First-principles data

| Compound | Space group | Functional | Ionization potential (IP) [eV] |
|---|---|---|---|
| CaY4ReIr2AlH24(11-20) | R3m | DFT (r2SCAN) | 4.00 |